When CdCuSi2P4 [I-4, #82] is calculated with LDA, the cell volume per atom is 18.8 Å³/atom. When BaSrNi2O6 [P-6m2] is calculated with HISS+SOC, the cell volume per atom is 12.4 Å³/atom.